Computed values

r2SCAN meta-GGA run on O vacancy with 2 H atoms added near the interface between Al2O3 and GaN(0001), 1.1 Å into the amorphous Al2O3 from interface 1, the Ga face, (0001), of GaN against Al2O3 (remark: one site in one model; this method missed its lab check) finished: O-H bond length (charge state +2) = 0.973 Å, harmonic O-H stretch wavenumber (charge state +2) = 3657 cm-1, anharmonic O-H stretch wavenumber (charge state +2) = 3486 cm-1, harmonic O-D stretch wavenumber (charge state +2) = 2662 cm-1, anharmonic O-D stretch wavenumber (charge state +2) = 2571 cm-1
r2SCAN meta-GGA run on an In vacancy with added 2 H near the interface of amorphous HfO2 on amorphous In2O3, 3.0 Å into the amorphous In2O3 from interface 1 (remark: one site in one model; this method missed its lab check) finished: O-H bond length (charge state +1) = 1.023 Å, harmonic O-H stretch wavenumber (charge state +1) = 2547 cm-1, anharmonic O-H stretch wavenumber (charge state +1) = 1925 cm-1, harmonic O-D stretch wavenumber (charge state +1) = 1854 cm-1, anharmonic O-D stretch wavenumber (charge state +1) = 1522 cm-1